{"formula": "chloromagnesite (Cl₂Mg)", "xc": "PBEsol+D3", "mean electron effective mass [m_e]": 0.36}
{"formula": "orthorhombic GeLi₂RaSe₂Te₂", "sg": "Fmm2, no. 42", "xc": "LAK", "mean electron effective mass [m_e]": 0.39}